DFT results

crystal  symmetry  functional  formation energy [eV/atom]
Dy2CuO4  I4/mmm  r2SCAN  -2.99